First-principles data

At the r2SCAN+rVV10 level, a free-standing rutile (P42/mnm) GeO2(001) slab with 3 cation layers (bare, held to its symmetry) (remark: not checked against measurements; keeps its phase only while its symmetry is held) shows a cation layer 1 effective coordination number (layers numbered from the surface, mean of top and bottom) of 3.9 and a cation layer 2 effective coordination number (layers numbered from the surface, mean of top and bottom) of 5.0.
According to r2SCAN+rVV10, a substrate-free ZrO2 film with a thickness of 4 cation layers, cut parallel to the (001) plane of the polar Pca21 crystal (polar axis c, with 2 × (O replaced by 2 F) on each face per 27 Å² cell, faces named by its polarization as cut) (remark: not checked against measurements; the film left that phase as it relaxed, and what it became depends on the search) has an effective coordination number (ECoN) of cation layer 1 from the positive polar face of 6.9, an effective coordination number (ECoN) of cation layer 2 from the positive polar face of 6.7, an effective coordination number (ECoN) of cation layer 3 from the positive polar face of 6.7 and an effective coordination number (ECoN) of cation layer 4 from the positive polar face of 6.9.